Simulation summary

Task: estimate the r2SCAN+SOC result for K2PtSeS in C2/c.
Answer: formation energy per atom -1.08 eV/atom

Task: estimate the rev-vdW-DF2 result for LaIn₂BiTe₆ in Cm (remark: doubtful: it includes the strain energy of another functional's geometry).
Answer: formation energy per atom -0.50 eV/atom